Calculated properties

We ran r²SCAN+rVV10 on Pb substituting for In (next to 3 As and 1 Sb) in In2Al6AsSb7 (space group P3m1) (1 in 6) and found that its calculated maximum bandgap in the neighbourhood of the Fermi energy is 0.632 eV and its calculated highest occupied to lowest unoccupied eigenvalue gap is 0.000 eV. When the (110) surface plane of monoclinic MgPb4Se5 (space group C2/m) (12.0 Å slab) is calculated with HSE, the calculated energy band gap is 1.76 eV.